Computed values

Crystal; Case; Theory; Remark; Mean Cl-Ti ICOHP for added chlorine bonded to 1 Ti [eV]; ICOBI-derived mean bond order of Cl–Ti bonds formed by added Cl having 1 Ti in the first coordination shell
(101)-oriented anatase-phase TiO2 with HCl adsorbed on its previously bare surface at an areal density of 5.2 nm⁻²; 1.16 nm² cell; r²SCAN+rVV10; from a provisional projection; -4.30; 0.88